Simulation summary

formula, case, method, remark, result
α-cristobalite SiO2(101) with 2.4 OSiMe3 and 2.4 OH per nm², "band of the antisymmetric deformation of CH3 bonded to Si (6 modes per cell) at the reacting site after the step O-H* + HfCl4 → O-HfCl3* + HCl, 1.6 nm² cell", r2SCAN+rVV10, such values missed their lab check in r2SCAN+rVV10; one of several forms of this termination; the product may have lower forms, harmonic wavenumber (intensity-weighted mean) 1442 cm-1; harmonic wavenumber with D in place of H 1041 cm-1
(-111) facet of monoclinic HfO2 hydroxylated to 2.3 terminal and 2.3 bridging OH sites per nm², "band of the bend of OH bonded to two Hf (the lower in wavenumber of 2 such; 2 modes per cell) at the reacting site before the step O-H* + SiH3(NSi2H6) → O-SiH3* + disilazane, A_cell = 1.3 nm²", DFT (PBEsol), such values missed their lab check in r2SCAN+rVV10, harmonic wavenumber (intensity-weighted mean) 1015 cm-1
clean Mo(110) surface, "band of the rock of CH3 bonded to Si (mixed with the rock of CH3 bonded to Mo and Si; the lower in wavenumber of 2 such; one mode per cell) at the reacting site after the step SiHMe3 → SiMe3* + H*, A_cell = 1.1 nm²", DFT (PBEsol), such values missed their lab check in r2SCAN+rVV10; the product may have lower forms, harmonic wavenumber 701 cm-1
"Si(100)-(2×1), with one OH and one H on each dimer, and every OH on the same side of the row", "band of the Si-H stretch of SiH bonded to three Si (2 modes per cell) at the reacting site after the step O-H* + O-MoO2Cl* → (O)2MoO2* + HCl (earlier: MoO2Cl2 binds at O-H and loses Cl as HCl), 1.2 nm² cell", r2SCAN+rVV10, the product may have lower forms, harmonic wavenumber (intensity-weighted mean) 2178 cm-1; anharmonic wavenumber (Morse estimate) 2099 cm-1; harmonic wavenumber with D in place of H 1567 cm-1